{"compound": "MnCoGe", "space_group": "I4mm", "method": "LDA (VWN)", "theoretical energy band gap [eV]": 0.00}
{"compound": "LaIrPd", "space_group": "Imma", "system": "+1.5% biaxial strain in the (001) plane", "method": "HSE06 hybrid DFT", "density of states within about 0.2 eV of the Fermi energy [states/eV per atom]": 0.462, "elastic strain energy [meV per atom]": 3.348, "average in-plane stress (tensile positive) [GPa]": 1.799}
{"compound": "rock-salt aluminum nitride", "system": "uniaxial [110] strain of -3%, laterally clamped", "method": "MEAM (force field)", "elastic strain energy [meV per atom]": 15.67, "uniaxial stress σ (positive in tension) [GPa]": -20.42}
{"compound": "tungsten digermanide (WGe2)", "space_group": "I4/mmm", "method": "PBEsol+D3(BJ)+SOC", "density of states within about 0.2 eV of the Fermi energy [states/eV per atom]": 0.283, "mean magnitude of the group velocity on the Fermi surface [10⁵ m/s]": 4.410}
{"compound": "Rb2Se5", "space_group": "C2/m", "method": "MGGAC", "theoretical energy band gap [eV]": 1.73}
{"compound": "ordered Ba0.25Sr0.5Ca0.25MgCoSn2", "space_group": "I4/mmm", "system": "using the BaSr2CaMg4Co4Ga8 cell parameters", "method": "r2SCAN meta-GGA", "theoretical energy band gap [eV]": 0.00}
{"compound": "CoFe5", "space_group": "Amm2", "system": "on the lattice of CoNi5", "method": "HSE06 hybrid DFT", "theoretical energy band gap [eV]": 0.00}
{"compound": "C7H7ClO4", "space_group": "P-1", "method": "PET-MAD-S 1.6+D3(BJ) (machine-learned potential)", "wavenumber of the lowest-lying optical phonon at the Brillouin zone centre (negative if imaginary) [cm⁻¹]": 39.03}
{"compound": "A7 phosphorus", "space_group": "R-3m", "expt.": "P (yellow, I-43m): refractive index = 2.1168", "method": "PBEsol+D3(BJ)", "reflectivity at 589 nm [%]": 77.40, "refractive index at 589 nm": 2.161, "extinction coefficient k at 589 nm": 5.316, "refractive index at 193 nm": 1.313, "extinction coefficient k at 193 nm": 3.471}
{"compound": "carbon dioxide (CO2)", "space_group": "P42/mnm", "expt.": "CO2 (solid, Pa-3): density = 1.56 g/cm³ (solid)", "method": "HSE06+D3", "c [Å]": 4.817, "ρ_calc [g/cm³]": 1.613, "average nearest-neighbor distance [Å]": 1.162, "shortest O–neighbor distance in the first coordination shell [Å]": 1.162, "longest O–neighbour distance in the first coordination sphere [Å]": 1.162}
{"compound": "CeCoAl4", "space_group": "Cmcm", "method": "PET-OMat-S (machine-learned potential)", "E_form [eV/atom]": -0.49}
{"compound": "ordered Mg0.8Hg0.2Te", "space_group": "R-3m", "method": "PET-MAD-S 1.6 (machine-learned potential)", "E_form [eV/atom]": -0.79}
{"compound": "Zn3NbAu4", "space_group": "P4/mmm", "method": "HSE06 hybrid DFT", "E_form [eV/atom]": -0.22}
{"compound": "ordered In0.5Ga0.5P0.5Sb0.5", "space_group": "R3m", "system": "ε_[11-20] = +3%, uniaxial", "method": "SevenNet-l3i5+D3(BJ) (machine-learned potential)", "elastic strain energy [meV per atom]": 3.764, "uniaxial stress σ (positive in tension) [GPa]": 1.491}
{"compound": "GeSSe", "space_group": "Ima2", "method": "optB88-vdW", "electron effective mass m* [m_0]": 0.55}
{"compound": "Ti2Ni7", "space_group": "Fmmm", "method": "WC", "density of states within about 0.2 eV of the Fermi energy [states/eV per atom]": 1.010}